Calculated properties

Task: estimate the LDA result for Sc2ZrPd intermetallic (P4/mmm, #123) (-0.5% equibiaxial strain in (001)).
Answer: mean Fermi velocity 2.907 10⁵ m/s

Task: estimate the WC result for SiPd2 (I4/mmm, #139) (under +1.12% shear between [100] and [001]) (remark: doubtful).
Answer: mean Fermi velocity 7.950 10⁵ m/s